amorphous InGaZnO4 of low density (4.75 g/cm³), O atom (bonded to 2 In and 2 Zn; 3.92 Å from the defect) at interstitial H (charge -1; as a hydroxyl; nearest metals Zn at 2.5 Å, In at 2.9 Å, Ga at 3.3 Å, Ga at 3.4 Å and Zn at 3.6 Å) | HSE06 on r2SCAN geometries (remark: such values missed their lab check; a learned potential made the glass; it may ionize in a larger cell; metals trap two of the electrons, and in HSE06 such forms are almost never as stable as charge +1) | quadrupole coupling C_Q of ¹⁷O: -2.76 MHz